{"formula": "CFe2SiY", "sg": "Cmcm", "xc": "r²SCAN", "electrons per atom (filled shells, Y 4d)": 2.2, "electrons per atom (filled shells, Fe 3d)": 6.8, "band centre from the Fermi level (filled shells, Fe 3d) [eV]": -2.77, "electrons per atom (filled shells, Si 3p)": 3.1, "band centre from the Fermi level (filled shells, Si 3p) [eV]": -3.74, "electrons per atom (filled shells, C 2p)": 3.3}